DFT results

Calculations on defect chalcopyrite zinc indium selenide with r²SCAN+rVV10 yield a lattice thermal conductivity along the a axis at 300 K from the Boltzmann transport equation with r2SCAN of 4.74 W m⁻¹ K⁻¹, a component of the lattice thermal conductivity tensor along b at 300 K (DFT-r2SCAN, BTE) of 4.74 W m⁻¹ K⁻¹, a lattice thermal conductivity κ_L in the c direction at 300 K from the phonon BTE with the r2SCAN functional of 5.14 W m⁻¹ K⁻¹, a Λ_50 at 300 K (phonon BTE, r2SCAN) of 68.5 nm, a κ_L (avg., isotopically pure, 300 K, r2SCAN-BTE) of 4.96 W m⁻¹ K⁻¹ and a τ_4ph⁻¹/τ_tot⁻¹ for heat-carrying modes (r2SCAN-BTE, T = 300 K) of 10.1 %. Calculations on tantalum(V) nitride (Cmcm, orthorhombic) with r²SCAN yield a lattice thermal conductivity along the a axis at 300 K from the Boltzmann transport equation with r2SCAN of 16.63 W m⁻¹ K⁻¹, a component of the lattice thermal conductivity tensor along b at 300 K (DFT-r2SCAN, BTE) of 11.06 W m⁻¹ K⁻¹, a lattice thermal conductivity κ_L in the c direction at 300 K from the phonon BTE with the r2SCAN functional of 13.71 W m⁻¹ K⁻¹, a Λ_50 at 300 K (phonon BTE, r2SCAN) of 77.3 nm, a κ_L (avg., isotopically pure, 300 K, r2SCAN-BTE) of 13.80 W m⁻¹ K⁻¹ and a τ_4ph⁻¹/τ_tot⁻¹ for heat-carrying modes (r2SCAN-BTE, T = 300 K) of 5.2 %. Calculations on MgCd₂ZnTe₄ (I-4, tetragonal) with r²SCAN+rVV10 yield a lattice thermal conductivity along the a axis at 300 K from the Boltzmann transport equation with r2SCAN of 4.73 W m⁻¹ K⁻¹, a component of the lattice thermal conductivity tensor along b at 300 K (DFT-r2SCAN, BTE) of 4.73 W m⁻¹ K⁻¹, a lattice thermal conductivity κ_L in the c direction at 300 K from the phonon BTE with the r2SCAN functional of 4.38 W m⁻¹ K⁻¹, a Λ_50 at 300 K (phonon BTE, r2SCAN) of 202.8 nm, a κ_L (avg., isotopically pure, 300 K, r2SCAN-BTE) of 4.68 W m⁻¹ K⁻¹ and a τ_4ph⁻¹/τ_tot⁻¹ for heat-carrying modes (r2SCAN-BTE, T = 300 K) of 22.0 %. With r²SCAN, we obtain for orthorhombic calcium zirconate (Pnma, orthorhombic) a lattice thermal conductivity along the a axis at 300 K from the Boltzmann transport equation with r2SCAN of 3.97 W m⁻¹ K⁻¹, a component of the lattice thermal conductivity tensor along b at 300 K (DFT-r2SCAN, BTE) of 4.52 W m⁻¹ K⁻¹, a lattice thermal conductivity κ_L in the c direction at 300 K from the phonon BTE with the r2SCAN functional of 4.45 W m⁻¹ K⁻¹, a Λ_50 at 300 K (phonon BTE, r2SCAN) of 24.1 nm, a κ_L (avg., isotopically pure, 300 K, r2SCAN-BTE) of 4.35 W m⁻¹ K⁻¹ and a τ_4ph⁻¹/τ_tot⁻¹ for heat-carrying modes (r2SCAN-BTE, T = 300 K) of 15.5 %. Experimentally, it has a thermal conductivity of 4.6 W/(m K) (commercial dielectric ceramic grade). Calculations on SmCrB₄ (Pbam, orthorhombic) with r²SCAN (remark: without scattering by electrons or spins; metallic, and in good metals electrons carry most of the heat; the lattice part leaves out scattering by electrons, so may be too high) yield a lattice thermal conductivity along the a axis at 300 K from the Boltzmann transport equation with r2SCAN of 37.08 W m⁻¹ K⁻¹, a component of the lattice thermal conductivity tensor along b at 300 K (DFT-r2SCAN, BTE) of 33.68 W m⁻¹ K⁻¹, a lattice thermal conductivity κ_L in the c direction at 300 K from the phonon BTE with the r2SCAN functional of 45.22 W m⁻¹ K⁻¹, a κ_L (avg., isotopically pure, 300 K, r2SCAN-BTE) of 43.11 W m⁻¹ K⁻¹ and a maximum directional lattice thermal conductivity at 300 K from the Boltzmann transport equation with r2SCAN of 45.22 W m⁻¹ K⁻¹. Calculations on SrCa₂O₃ (P-3m1, trigonal) with r²SCAN yield a lattice thermal conductivity along the a axis at 300 K from the Boltzmann transport equation with r2SCAN of 9.52 W m⁻¹ K⁻¹, a component of the lattice thermal conductivity tensor along b at 300 K (DFT-r2SCAN, BTE) of 9.52 W m⁻¹ K⁻¹, a lattice thermal conductivity κ_L in the c direction at 300 K from the phonon BTE with the r2SCAN functional of 8.28 W m⁻¹ K⁻¹, a Λ_50 at 300 K (phonon BTE, r2SCAN) of 31.9 nm, a κ_L (avg., isotopically pure, 300 K, r2SCAN-BTE) of 9.19 W m⁻¹ K⁻¹ and a τ_4ph⁻¹/τ_tot⁻¹ for heat-carrying modes (r2SCAN-BTE, T = 300 K) of 6.5 %. Calculations on YTa₃O₉ (P2₁/m, monoclinic) with r²SCAN yield a lattice thermal conductivity along the a axis at 300 K from the Boltzmann transport equation with r2SCAN of 4.57 W m⁻¹ K⁻¹, a component of the lattice thermal conductivity tensor along b at 300 K (DFT-r2SCAN, BTE) of 8.23 W m⁻¹ K⁻¹, a lattice thermal conductivity κ_L in the c direction at 300 K from the phonon BTE with the r2SCAN functional of 4.62 W m⁻¹ K⁻¹, a Λ_50 at 300 K (phonon BTE, r2SCAN) of 20.4 nm, a κ_L (avg., isotopically pure, 300 K, r2SCAN-BTE) of 5.80 W m⁻¹ K⁻¹ and a τ_4ph⁻¹/τ_tot⁻¹ for heat-carrying modes (r2SCAN-BTE, T = 300 K) of 5.7 %. With r²SCAN, we obtain for Y₃BiO₇ (Cmcm, orthorhombic) a lattice thermal conductivity along the a axis at 300 K from the Boltzmann transport equation with r2SCAN of 2.54 W m⁻¹ K⁻¹, a component of the lattice thermal conductivity tensor along b at 300 K (DFT-r2SCAN, BTE) of 2.47 W m⁻¹ K⁻¹, a lattice thermal conductivity κ_L in the c direction at 300 K from the phonon BTE with the r2SCAN functional of 3.46 W m⁻¹ K⁻¹, a Λ_50 at 300 K (phonon BTE, r2SCAN) of 26.4 nm, a κ_L (avg., isotopically pure, 300 K, r2SCAN-BTE) of 2.83 W m⁻¹ K⁻¹ and a τ_4ph⁻¹/τ_tot⁻¹ for heat-carrying modes (r2SCAN-BTE, T = 300 K) of 18.9 %. With r²SCAN, we obtain for alpha-samarium(III) sulfide a lattice thermal conductivity along the a axis at 300 K from the Boltzmann transport equation with r2SCAN of 2.32 W m⁻¹ K⁻¹, a component of the lattice thermal conductivity tensor along b at 300 K (DFT-r2SCAN, BTE) of 4.03 W m⁻¹ K⁻¹, a lattice thermal conductivity κ_L in the c direction at 300 K from the phonon BTE with the r2SCAN functional of 1.86 W m⁻¹ K⁻¹, a Λ_50 at 300 K (phonon BTE, r2SCAN) of 27.1 nm, a κ_L (avg., isotopically pure, 300 K, r2SCAN-BTE) of 2.78 W m⁻¹ K⁻¹ and a τ_4ph⁻¹/τ_tot⁻¹ for heat-carrying modes (r2SCAN-BTE, T = 300 K) of 5.4 %. Calculations on KTiPSe₅ (C2/m, monoclinic) with r²SCAN+rVV10 yield a lattice thermal conductivity along the a axis at 300 K from the Boltzmann transport equation with r2SCAN of 0.41 W m⁻¹ K⁻¹, a component of the lattice thermal conductivity tensor along b at 300 K (DFT-r2SCAN, BTE) of 0.93 W m⁻¹ K⁻¹, a lattice thermal conductivity κ_L in the c direction at 300 K from the phonon BTE with the r2SCAN functional of 0.49 W m⁻¹ K⁻¹, a Λ_50 at 300 K (phonon BTE, r2SCAN) of 13.5 nm, a κ_L (avg., isotopically pure, 300 K, r2SCAN-BTE) of 0.62 W m⁻¹ K⁻¹ and a τ_4ph⁻¹/τ_tot⁻¹ for heat-carrying modes (r2SCAN-BTE, T = 300 K) of 19.9 %. With r²SCAN, we obtain for Ca4ZrO6 (R-3c) a lattice thermal conductivity along the a axis at 300 K from the Boltzmann transport equation with r2SCAN of 1.65 W m⁻¹ K⁻¹, a component of the lattice thermal conductivity tensor along b at 300 K (DFT-r2SCAN, BTE) of 1.65 W m⁻¹ K⁻¹, a lattice thermal conductivity κ_L in the c direction at 300 K from the phonon BTE with the r2SCAN functional of 2.97 W m⁻¹ K⁻¹, a Λ_50 at 300 K (phonon BTE, r2SCAN) of 3.9 nm, a κ_L (avg., isotopically pure, 300 K, r2SCAN-BTE) of 2.09 W m⁻¹ K⁻¹ and a τ_4ph⁻¹/τ_tot⁻¹ for heat-carrying modes (r2SCAN-BTE, T = 300 K) of 17.2 %. With r²SCAN, we obtain for orthorhombic La₂TiO₅ a lattice thermal conductivity along the a axis at 300 K from the Boltzmann transport equation with r2SCAN of 2.08 W m⁻¹ K⁻¹, a component of the lattice thermal conductivity tensor along b at 300 K (DFT-r2SCAN, BTE) of 4.35 W m⁻¹ K⁻¹, a lattice thermal conductivity κ_L in the c direction at 300 K from the phonon BTE with the r2SCAN functional of 1.91 W m⁻¹ K⁻¹, a Λ_50 at 300 K (phonon BTE, r2SCAN) of 14.6 nm, a κ_L (avg., isotopically pure, 300 K, r2SCAN-BTE) of 2.78 W m⁻¹ K⁻¹ and a τ_4ph⁻¹/τ_tot⁻¹ for heat-carrying modes (r2SCAN-BTE, T = 300 K) of 14.7 %. Calculations on zinc-blende GeSi (F-43m) with r²SCAN yield a lattice thermal conductivity along the a axis at 300 K from the Boltzmann transport equation with r2SCAN of 135.14 W m⁻¹ K⁻¹, a component of the lattice thermal conductivity tensor along b at 300 K (DFT-r2SCAN, BTE) of 135.14 W m⁻¹ K⁻¹, a lattice thermal conductivity κ_L in the c direction at 300 K from the phonon BTE with the r2SCAN functional of 135.14 W m⁻¹ K⁻¹, a Λ_50 at 300 K (phonon BTE, r2SCAN) of 878.6 nm, a κ_L (avg., isotopically pure, 300 K, r2SCAN-BTE) of 204.19 W m⁻¹ K⁻¹ and a τ_4ph⁻¹/τ_tot⁻¹ for heat-carrying modes (r2SCAN-BTE, T = 300 K) of 11.7 %. With r²SCAN, we obtain for NaGdPd₂F₈ (I422, tetragonal) (remark: without scattering by spins) a lattice thermal conductivity along the a axis at 300 K from the Boltzmann transport equation with r2SCAN of 2.84 W m⁻¹ K⁻¹, a component of the lattice thermal conductivity tensor along b at 300 K (DFT-r2SCAN, BTE) of 2.84 W m⁻¹ K⁻¹, a lattice thermal conductivity κ_L in the c direction at 300 K from the phonon BTE with the r2SCAN functional of 4.08 W m⁻¹ K⁻¹, a κ_L (avg., isotopically pure, 300 K, r2SCAN-BTE) of 3.27 W m⁻¹ K⁻¹ and a maximum directional lattice thermal conductivity at 300 K from the Boltzmann transport equation with r2SCAN of 4.08 W m⁻¹ K⁻¹. With r²SCAN+rVV10, we obtain for KGe₃As₃ (Pnma, orthorhombic) a lattice thermal conductivity along the a axis at 300 K from the Boltzmann transport equation with r2SCAN of 1.26 W m⁻¹ K⁻¹, a component of the lattice thermal conductivity tensor along b at 300 K (DFT-r2SCAN, BTE) of 5.53 W m⁻¹ K⁻¹, a lattice thermal conductivity κ_L in the c direction at 300 K from the phonon BTE with the r2SCAN functional of 0.42 W m⁻¹ K⁻¹, a Λ_50 at 300 K (phonon BTE, r2SCAN) of 21.6 nm, a κ_L (avg., isotopically pure, 300 K, r2SCAN-BTE) of 2.49 W m⁻¹ K⁻¹ and a τ_4ph⁻¹/τ_tot⁻¹ for heat-carrying modes (r2SCAN-BTE, T = 300 K) of 10.2 %. With r²SCAN+rVV10, we obtain for ZnInON (Pca2₁, orthorhombic) a lattice thermal conductivity along the a axis at 300 K from the Boltzmann transport equation with r2SCAN of 24.98 W m⁻¹ K⁻¹, a component of the lattice thermal conductivity tensor along b at 300 K (DFT-r2SCAN, BTE) of 23.90 W m⁻¹ K⁻¹, a lattice thermal conductivity κ_L in the c direction at 300 K from the phonon BTE with the r2SCAN functional of 29.38 W m⁻¹ K⁻¹, a Λ_50 at 300 K (phonon BTE, r2SCAN) of 108.1 nm, a κ_L (avg., isotopically pure, 300 K, r2SCAN-BTE) of 27.41 W m⁻¹ K⁻¹ and a τ_4ph⁻¹/τ_tot⁻¹ for heat-carrying modes (r2SCAN-BTE, T = 300 K) of 7.8 %. With r²SCAN+rVV10, we obtain for Sc₂GaP (Cmcm, orthorhombic) (remark: without scattering by electrons; metallic, and in good metals electrons carry most of the heat; the lattice part leaves out scattering by electrons, so may be too high) a lattice thermal conductivity along the a axis at 300 K from the Boltzmann transport equation with r2SCAN of 14.48 W m⁻¹ K⁻¹, a component of the lattice thermal conductivity tensor along b at 300 K (DFT-r2SCAN, BTE) of 5.10 W m⁻¹ K⁻¹, a lattice thermal conductivity κ_L in the c direction at 300 K from the phonon BTE with the r2SCAN functional of 16.90 W m⁻¹ K⁻¹, a κ_L (avg., isotopically pure, 300 K, r2SCAN-BTE) of 12.26 W m⁻¹ K⁻¹ and a maximum directional lattice thermal conductivity at 300 K from the Boltzmann transport equation with r2SCAN of 16.90 W m⁻¹ K⁻¹. Calculations on Mg₃GeN₃ (R-3, rhombohedral) with r²SCAN yield a lattice thermal conductivity along the a axis at 300 K from the Boltzmann transport equation with r2SCAN of 5.88 W m⁻¹ K⁻¹, a component of the lattice thermal conductivity tensor along b at 300 K (DFT-r2SCAN, BTE) of 5.88 W m⁻¹ K⁻¹, a lattice thermal conductivity κ_L in the c direction at 300 K from the phonon BTE with the r2SCAN functional of 5.01 W m⁻¹ K⁻¹, a Λ_50 at 300 K (phonon BTE, r2SCAN) of 56.3 nm, a κ_L (avg., isotopically pure, 300 K, r2SCAN-BTE) of 5.64 W m⁻¹ K⁻¹ and a τ_4ph⁻¹/τ_tot⁻¹ for heat-carrying modes (r2SCAN-BTE, T = 300 K) of 4.7 %. With r²SCAN, we obtain for stannite Cu2ZnSiTe4 (I-42m) a lattice thermal conductivity along the a axis at 300 K from the Boltzmann transport equation with r2SCAN of 9.20 W m⁻¹ K⁻¹, a component of the lattice thermal conductivity tensor along b at 300 K (DFT-r2SCAN, BTE) of 9.20 W m⁻¹ K⁻¹, a lattice thermal conductivity κ_L in the c direction at 300 K from the phonon BTE with the r2SCAN functional of 7.30 W m⁻¹ K⁻¹, a Λ_50 at 300 K (phonon BTE, r2SCAN) of 141.3 nm, a κ_L (avg., isotopically pure, 300 K, r2SCAN-BTE) of 8.79 W m⁻¹ K⁻¹ and a τ_4ph⁻¹/τ_tot⁻¹ for heat-carrying modes (r2SCAN-BTE, T = 300 K) of 15.8 %. Calculations on SrZnB2O5 (C2) with r²SCAN yield a lattice thermal conductivity along the a axis at 300 K from the Boltzmann transport equation with r2SCAN of 4.16 W m⁻¹ K⁻¹, a component of the lattice thermal conductivity tensor along b at 300 K (DFT-r2SCAN, BTE) of 2.64 W m⁻¹ K⁻¹, a lattice thermal conductivity κ_L in the c direction at 300 K from the phonon BTE with the r2SCAN functional of 2.20 W m⁻¹ K⁻¹, a Λ_50 at 300 K (phonon BTE, r2SCAN) of 22.5 nm, a κ_L (avg., isotopically pure, 300 K, r2SCAN-BTE) of 3.01 W m⁻¹ K⁻¹ and a τ_4ph⁻¹/τ_tot⁻¹ for heat-carrying modes (r2SCAN-BTE, T = 300 K) of 17.7 %. Calculations on RbBiO₂ (C2/c, monoclinic) with r²SCAN+rVV10 yield a lattice thermal conductivity along the a axis at 300 K from the Boltzmann transport equation with r2SCAN of 2.56 W m⁻¹ K⁻¹, a component of the lattice thermal conductivity tensor along b at 300 K (DFT-r2SCAN, BTE) of 1.33 W m⁻¹ K⁻¹, a lattice thermal conductivity κ_L in the c direction at 300 K from the phonon BTE with the r2SCAN functional of 3.77 W m⁻¹ K⁻¹, a Λ_50 at 300 K (phonon BTE, r2SCAN) of 38.8 nm, a κ_L (avg., isotopically pure, 300 K, r2SCAN-BTE) of 2.49 W m⁻¹ K⁻¹ and a τ_4ph⁻¹/τ_tot⁻¹ for heat-carrying modes (r2SCAN-BTE, T = 300 K) of 8.0 %. With r²SCAN, we obtain for tapiolite-(Mn) (manganese tantalate) (remark: without scattering by spins) a lattice thermal conductivity along the a axis at 300 K from the Boltzmann transport equation with r2SCAN of 6.82 W m⁻¹ K⁻¹, a component of the lattice thermal conductivity tensor along b at 300 K (DFT-r2SCAN, BTE) of 6.82 W m⁻¹ K⁻¹, a lattice thermal conductivity κ_L in the c direction at 300 K from the phonon BTE with the r2SCAN functional of 5.87 W m⁻¹ K⁻¹, a κ_L (avg., isotopically pure, 300 K, r2SCAN-BTE) of 6.51 W m⁻¹ K⁻¹ and a maximum directional lattice thermal conductivity at 300 K from the Boltzmann transport equation with r2SCAN of 6.82 W m⁻¹ K⁻¹. Calculations on NdScCl₃ (C2/m, monoclinic) with r²SCAN+rVV10 yield a lattice thermal conductivity along the a axis at 300 K from the Boltzmann transport equation with r2SCAN of 1.55 W m⁻¹ K⁻¹, a component of the lattice thermal conductivity tensor along b at 300 K (DFT-r2SCAN, BTE) of 7.68 W m⁻¹ K⁻¹, a lattice thermal conductivity κ_L in the c direction at 300 K from the phonon BTE with the r2SCAN functional of 2.24 W m⁻¹ K⁻¹, a Λ_50 at 300 K (phonon BTE, r2SCAN) of 28.0 nm, a κ_L (avg., isotopically pure, 300 K, r2SCAN-BTE) of 4.29 W m⁻¹ K⁻¹ and a τ_4ph⁻¹/τ_tot⁻¹ for heat-carrying modes (r2SCAN-BTE, T = 300 K) of 6.4 %. Calculations on Cu₂MgSiTe₄ (I-42m, tetragonal) with r²SCAN yield a lattice thermal conductivity along the a axis at 300 K from the Boltzmann transport equation with r2SCAN of 6.61 W m⁻¹ K⁻¹, a component of the lattice thermal conductivity tensor along b at 300 K (DFT-r2SCAN, BTE) of 6.61 W m⁻¹ K⁻¹, a lattice thermal conductivity κ_L in the c direction at 300 K from the phonon BTE with the r2SCAN functional of 5.26 W m⁻¹ K⁻¹, a Λ_50 at 300 K (phonon BTE, r2SCAN) of 111.1 nm, a κ_L (avg., isotopically pure, 300 K, r2SCAN-BTE) of 6.29 W m⁻¹ K⁻¹ and a τ_4ph⁻¹/τ_tot⁻¹ for heat-carrying modes (r2SCAN-BTE, T = 300 K) of 16.6 %.